Calculated properties

Ge (germanium), Cr substitutional (Cr(Ge)), at the measured lattice, charge 0, spin 1, about Td symmetry, nucleus: Ge with 4 Ge at 2.45 Å, 6.21 Å from the atom with the most spin, mean of 12 alike; PBEsol on HSE06 geometries (remark: may be spin-contaminated; the isotropic part lacks core polarization); isotropic hyperfine coupling A_iso of the ⁷³Ge nucleus: 0.86 MHz; uniaxial part (A∥ − A_iso)/2 of the Ge-73 hyperfine tensor: 0.31 MHz